Formula & Space group & System & Functional & Remark & Result \\
\hline
the aqueous equilibrium [CrO3(OH)]⁻ + H2O2 ⇌ [CrO2(O2)(OH)]⁻ + H2O & - & ligand, in any protonation state: peroxide & LC-ωPBE-D3(BJ)/SMD//B3LYP-D4 with no outer waters & not checked against measurements, and ωB97M-V/SMD's mean absolute error on binding constants is 8.1 log units & log K at 25 °C 2.0 \\
SiO2 glass with six Si atoms per OH group (represented by Si36O75H6) & - & reaction Si-O + HF → Si-F + H-O of one molecule with one Si-O bond, one bond selected for low E_TS, r = 1.64 Å, CN(attacked Si) = 4 O, CN(leaving O) = 2 Si, θ(Si–O–Si) = 120° & r2SCAN+rVV10 & not checked against measurements; the glass is a bond-switching model; counted from a lower form of the glass & pre-reactive complex energy relative to the separated reactants (free molecule and empty glass) -0.54 eV \\
Σ11 (77-1)/(-5-57)[1-10] asymmetric tilt grain boundary in fcc Ag & - & - & DFT-r2SCAN & this method missed its lab check; a lower structure may exist & grain-boundary energy γ_GB 0.441 J m⁻²; interfacial excess volume per unit area 0.28 Å \\
fluorine incorporated in place of oxygen in the amorphous Ga2O3 network & - & mean over 8 sites with 3 Ga around the defect's anion, Fermi level at the conduction band minimum, against ½F2 and ½O2 & DFT-HSE06 & a learned potential made the glass; not checked against measurements & charged-state formation energy (q = +1) 0.73 eV \\
adlayer of PtCp on Si-terminated PtSi(011) (axes b < a < c) & - & surface cell area 1.58 nm² & rev-vdW-DF2 & - & work function at a coverage of 0.6 per nm² 4.28 eV; mean atoms-in-molecules (Bader) net charge per adsorbate at 0.6 per square nanometre -0.44 e; work function at a coverage of 1.9 per nm² 4.23 eV; mean atoms-in-molecules (Bader) net charge per adsorbate at 1.9 per square nanometre -0.77 e; work function at a coverage of 2.5 per nm² 4.03 eV; mean atoms-in-molecules (Bader) net charge per adsorbate at 2.5 per square nanometre -0.75 e \\
freestanding 1T-PtSe2 monolayer with one Na adatom & - & - & DFT-HSE06 & depends on the cell's size; not checked against measurements & binding energy of the free neutral atom to the sheet (positive if bound) 1.48 eV \\
zinc-blende ZnS & - & Cl_S center, lowest-energy configuration for each charge state & DFT-r2SCAN & not checked against measurements & relaxation volume for q = +1, E_F at the VBM 8.6 Å^3; relaxation volume of the defect with charge +1, electron chemical potential at the CBM 18.0 Å^3; dΔE_f/dε for (001) in-plane biaxial strain (positive in tension), q = +1, ε_F = 0 at the VBM -34 meV/%; strain derivative of the defect formation energy under uniaxial tension along [110], charge state +1, Fermi level at the VBM -17 meV/% \\
HfO2 in the tetragonal P42/nmc structure with Fe replacing 18.8% of the cations, charge-balanced by vacancies on 4.69% of the O sites & - & zero stress, one Hf26Fe6O61 special quasirandom structure (SQS) & DFT-r2SCAN & not checked against measurements; the tetragonal cell is distorted, and is tetragonal only on average & smallest of the three pseudocubic lattice parameters 5.030 Å; intermediate-length cell edge in the pseudocubic setting 5.073 Å; largest of the three pseudocubic cell lengths 5.136 Å \\
4-atom Au cluster on the bare TiN(100) surface & - & energetically preferred 3D or upright adsorption geometry & r2SCAN+rVV10 & - & r_min(Au-Au) within the cluster 2.51 Å; d_min to surface N 2.11 Å; overall charge state of the cluster from Bader charge analysis -1.22 e; sum of the Hirshfeld spin moments of the cluster atoms 0.0 μ_B; E_adh (vs. isolated cluster at its as-adsorbed geometry, positive if bound) 5.89 eV \\
the reaction Si2H6* → SiH3SiH2* + H* on Si-terminated C54-TiSi2(111) precovered with 10.3 Cl per nm² & - & 1.36 nm² cell & optB88-vdW//rev-vdW-DF2 & the same calculation in rev-vdW-DF2 missed its lab check on clean surfaces' barriers; the layer has a lower arrangement that the search missed; the barrier may be too high, as the path starts above the reactants' lowest state; the surface itself rearranges; counts from the reactant's rearranged layer; the top may be too high, as its layer is in a higher form than the reactant's; may include a further rebuilding of the surface & E_a,app (from the gas-phase reactant) 1.24 eV \\
Hf(NH)Br2 adsorbed on Hf/N-terminated HfN(100) & - & - & optB88-vdW//rev-vdW-DF2 & the same calculation in rev-vdW-DF2 missed its lab check & reaction energy to form it from solid hafnium and gaseous HBr, NH3 and H2 -6.33 eV \\
neutral Ga atom interacting with a neutral Au atom in vacuum & - & lowest state found, referenced to the free atoms & scalar-relativistic ωB97M-V & not checked against measurements & interaction energy at a separation of 0.8 Å 506.1 eV; interaction energy at a separation of 0.9 Å 311.6 eV; interaction energy at a separation of 1 Å 196.4 eV; interaction energy at a separation of 1.1 Å 124.7 eV; interaction energy at a separation of 1.2 Å 78.45 eV; interaction energy at a separation of 1.3 Å 48.78 eV \\
non-crystalline In–Ga–Zn oxide with [In]:[Ga]:[Zn] = 3:1:2 & - & In atom (bonded to 5 O at 2.04 to 2.21 Å), pristine structure from quench run 3 & r2SCAN with semicore states & such values missed their lab check, which had only other elements; a learned potential made the glass; the sign means little, as η is near 1 & indium-115 quadrupolar coupling C_Q -301 MHz \\
[TiF2(OH)2(H2O)2](aq) & - & dist. oct., spin mult. 1 & B3LYP-D4/C-PCM with no outer waters & - & Ti–F bond length 1.858 Å; Ti–OH bond length 1.815 Å; shortest bond distance between titanium and an aqua ligand 2.276 Å; largest Ti–O_w bond distance 2.283 Å \\
gaseous Rh(CO)(PH3)⁺ & - & singlet, cation of: carbonyl(phosphine)rhodium & ωB97X-D3(BJ) & a ground state's spin is unsure & d(Rh–C) 1.816 Å; d(Rh–P) 2.197 Å; C-Rh-P bond angle 86 degrees \\
incoming F atom adsorbed on Ru(0001) with 5.9 N per nm² already on the surface & - & surface cell area 1.02 nm² & rev-vdW-DF2 & this method missed its lab check on clean surfaces & adsorbate binding energy (negative = attractive) -4.02 eV; adsorption energy difference from the bare surface (positive if weaker) 0.26 eV \\
bare AlN(11-20) surface & - & reaction Ga (adatom) + Al (top layer) → Ga (top layer) + Al (adatom) (an adatom's exchange into the top layer), 1.07 nm² surface cell & transition-state theory on HSE06-D3(BJ)//r2SCAN+rVV10 & not checked against measurements & log10(k/s⁻¹) at 1100 °C 2.2; log10(k/s⁻¹) at 1350 °C 3.8; log10(k/s⁻¹) at 1600 °C 5.0 \\
adsorbed C2H2 on Si-terminated TaSi2(10-12) & - & - & r2SCAN+rVV10//rev-vdW-DF2 & the same calculation in rev-vdW-DF2 missed its lab check on binding energies & harmonic free energy of adsorption at 10 Pa and 200 °C -1.55 eV; harmonic free energy of adsorption at 10 Pa and 300 °C -1.29 eV; harmonic free energy of adsorption at 10 Pa and 400 °C -1.03 eV \\
carbon & Fd-3m & Cl_C center, charge -2, spin 1/2, about Cs symmetry, nucleus: C with 4 C at 1.54 to 1.56 Å, 2.55 Å from the atom with the most spin, mean of 2 alike & r2SCAN on HSE06 geometries & in a test radical the isotropic part was over 25% off the all-electron value & isotropic ¹³C hyperfine coupling constant 12.4 MHz; axial component b of the carbon-13 hyperfine tensor (A∥ = a + 2b) 1.09 MHz \\
hydroxylated hexagonal La2O3(0001), with 10.0 OH per nm² & - & S atom (in C2H5S; bonded to C, and to La of the surface; accepting 4 H bonds from O) of reacted EtSH (split into C2H5S (on La) and H (on O)), coverage 0.83 per nm² & r2SCAN on r2SCAN+rVV10 geometries & one of several forms of this termination; the surface is metastable, as it has a lower form; other products may be lower; a little less sure, as it converged slowly & Bader atomic charge q(S) in the core-hole final state, hole charge counted -0.34 e; core-hole-induced increase in the adsorbate's Bader electron count (overestimates CT) 0.23 \\
bare Cu(111) & - & tetrakis(dimethylamido)hafnium adsorbed on a full inhibitor layer of 2,2,6,6-tetramethyl-3,5-heptanedione (enol) (bound by Hthd → C11H19O2* + ½ H2; 1.3 per nm²), 1.48 nm² cell & rev-vdW-DF2//r2SCAN+rVV10 & not checked against measurements; the inhibitors move aside, over an unknown barrier & energy of molecular adsorption, with negative values meaning bound -0.83 eV \\
cyclo[CH2CH2CH2CH2CH2] adsorbed on Ir(211) & - & - & rev-vdW-DF2 & this method missed its lab check & adsorbate binding energy (negative = attractive) -0.74 eV; formation energy (reference species: CH4(g), H2(g)) 2.72 eV \\
pristine Mo(110) & - & inhibitor layer of butanoic acid (bound by nPrCOOH → C4H7O* + O* + ½ H2), 1.54 nm² supercell & rev-vdW-DF2//r2SCAN+rVV10 & r2SCAN+rVV10 missed its lab check on layers' densities and losses; the first product reacted further & differential reaction energy per molecule between coverages of 0 and 0.7 nm⁻² -3.81 eV; differential reaction energy per molecule between coverages of 0.7 and 1.3 nm⁻² -3.77 eV; differential reaction energy per molecule between coverages of 1.3 and 2 nm⁻² -3.71 eV; differential reaction energy per molecule between coverages of 2 and 2.6 nm⁻² -3.34 eV; differential reaction energy per molecule between coverages of 2.6 and 3.3 nm⁻² -2.75 eV; differential reaction energy per molecule between coverages of 3.3 and 3.9 nm⁻² -2.58 eV \\
clean Si(001)-(2×1) apart from the reaction site & - & reaction CH3* → CH2* + H* (decomposition of an adsorbed fragment; the group's H moves to a surface Si atom that is two bonds from its site, and its C atom bonds to a surface Si atom that is bonded to its site) at the two atoms of one dimer (Si-CH3 and Si-H), 2.36 nm² surface cell & r2SCAN+rVV10 & not checked against measurements; a bare dimer is flat rather than buckled in some state; a state with two lone dangling bonds may have a lower, spin-polarized form & E_rxn 0.33 eV \\